Computed values

PET-OMat-S (machine-learned potential) run on Mg2PbSnSe4 in P2/m finished: mean atomic volume = 25.0 Å³ per atom